First-principles data

r²SCAN on HSE06 geometries predicts that the B_C–Al_C center in C (Fd-3m) (charge -1, spin 1/2, about C3v symmetry, nucleus: C with 4 C at 1.52 to 1.54 Å, 3.68 Å from the atom with the most spin, mean of 3 alike) (remark: in a test radical the isotropic part was over 25% off the all-electron value) has an isotropic ¹³C hyperfine coupling constant of 15.2 MHz and an axial component b of the carbon-13 hyperfine tensor (A∥ = a + 2b) of 1.91 MHz.
HSE predicts that the F_C–C_Si center in 4H-SiC (P63mc) (4H polytype, charge 0, spin 1/2, on the hexagonal site of Si and the quasi-cubic site of C, about Cs symmetry, nucleus: C with 1 C at 1.57 Å and 3 Si at 1.91 to 2.00 Å, 1.57 Å from the atom with the most spin) has an isotropic ¹³C hyperfine coupling constant of -25.7 MHz, an axial component b of the carbon-13 hyperfine tensor (A∥ = a + 2b) of 0.56 MHz, a net unpaired spin inside the atomic Voronoi polyhedron of 0.000 electrons, a net s-electron spin within the atom's projector augmented-wave sphere of -0.004 electrons and a net p-electron spin within the atom's projector augmented-wave sphere of -0.017 electrons.
PBEsol on HSE06 geometries predicts that the Ga_In–C_O center in bixbyite In2O3 (Ia-3) (charge +3, spin 1/2, on the In site with 6 O at a mean 2.19 Å, about C1 symmetry, nucleus: C with 2 O at 1.27 Å and 1 Ga at 1.91 Å, part of the defect, 4.35 Å from the atom with the most spin) (remark: probably depends on the cell's size) has an isotropic ¹³C hyperfine coupling constant of 10.7 MHz, an axial component b of the carbon-13 hyperfine tensor (A∥ = a + 2b) of 1.81 MHz and a net unpaired spin inside the atomic Voronoi polyhedron of 0.017 electrons.
PBEsol on HSE06 geometries gives the Si_Al–C_O center in corundum (Al2O3) (charge 0, spin 1/2, about C1 symmetry, nucleus: C with 1 Si at 1.80 Å and 3 Al at 1.92 to 2.04 Å, part of the defect and with the most spin) an isotropic ¹³C hyperfine coupling constant of 36.6 MHz, an axial component b of the carbon-13 hyperfine tensor (A∥ = a + 2b) of 62.5 MHz and a net unpaired spin inside the atomic Voronoi polyhedron of 0.700 electrons.